Simulation summary

compound & symmetry & functional & elastic Debye temperature θ_D [K] \\
\hline
Ga3AlP2Sb2 & Amm2 & PBE & 323.4 \\